First-principles data

According to an optimally tuned hybrid (PBE-based, with a spin-orbit correction), CuGa$_5$Se$_8$ [P$\bar{4}$2m, no. 111] has a calculated excess of the least direct gap over the band gap, by the optimally tuned hybrid of 0.04 eV.
According to r²SCAN, Ti$_3$Ni$_2$Zn$_3$ [P$\bar{6}$2m, no. 189] has a shear modulus of 57 GPa and a Young's modulus of 150 GPa.
At the the study of a defect (r²SCAN, against HSE06's band edges) level, interstitial Mg in Ba2CaO3 [P-3m1] shows a defect's formation energy in mid-gap, under the growth that favours it of -1.56 eV and an interstitial's formation energy in mid-gap, from its element of -2.05 eV.
At the r²SCAN level, HfRh2Sn2 [I4/mmm] shows a density of 10.49 g/cm³, an energy above competing phases of 191 meV/atom, a cohesive energy of 5.27 eV/atom and a states at Fermi level of 0.49 per eV per atom.
According to r²SCAN, NaBa$_3$IrO$_6$ [R$\bar{3}$c, no. 167] has a net moment of 0.00 μB per atom.
At the r²SCAN level, CsSbO$_2$ [C2/c, no. 15] shows a density of 4.94 g/cm³, an energy above competing phases of -37 meV/atom and a cohesive energy of 3.84 eV/atom.
At the r²SCAN+rVV10 level, an interstitial H atom (H$_{i}$) in ordered Mg$_{0.75}$Zn$_{0.25}$Te [P$\bar{4}$3m, no. 215] shows a binding energy of one added H atom of -1.84 eV, a volume that one added H atom takes up of 1.5 Å³ and a change of the cell's net moment with one H atom added of 1 μB.
According to r²SCAN, Zr$_4$NiP [I422, no. 97] has a bulk modulus of 131 GPa.
According to r²SCAN, the MgSb$_4$Te$_7$ (0001) surface [P$\bar{3}$m1, no. 164] has a surface energy of 0.04 J/m².
At the r²SCAN level, LaNi$_2$In [Pmma, no. 51] shows a bulk modulus of 82 GPa.
At the r²SCAN level, 6H-BaTcO$_3$ shows a density of 6.94 g/cm³, an energy above competing phases of -73 meV/atom and a cohesive energy of 5.78 eV/atom.
According to r²SCAN, Na4GaTiGe2O8(PO4) [Cc] has a volume of 12.2 Å³ per atom.
At the r²SCAN+rVV10 level, the neutral silicon vacancy in Ca1 F6 Si1 [R3̄] (Si-rich) shows a defect formation energy of 19.42 eV.
According to r²SCAN, Ba3SrRu2O9 [C2/c] has a shear modulus of 32 GPa and a Young's modulus of 86 GPa.
According to r²SCAN, Fe$_7$Co$_{24}$Ge [Pm$\bar{3}$m, no. 221] has an energy of formation of 0.00 eV per atom.
According to r²SCAN, CaCu$_5$ [P6/mmm, no. 191] has an energy of formation of -0.12 eV per atom.